First-principles data

At the PET-MAD-S 1.6 (machine-learned potential) level, ordered MgS0.4Se0.6 (Imm2, orthorhombic) (remark: without LO-TO splitting) shows a highest zone-center phonon of 373 cm-1. At the HISS+SOC level, GaP4Sb3 (P3m1, trigonal) shows a calculated smallest direct gap of 1.282 eV and a hole mass (harmonic mean over directions) of 0.317 m_e. According to r2SCAN+D3(BJ)-ATM, ordered Sr0.5Ca0.5O (I41/amd, tetragonal) ([110] axis strained by +3%, remaining dimensions unchanged) has a static dielectric constant of 24.8. At the HSE06 level, ordered Cd0.25Zn0.75Te (P-43m, cubic) (remark: without LO-TO splitting) shows a highest zone-center phonon of 172 cm-1.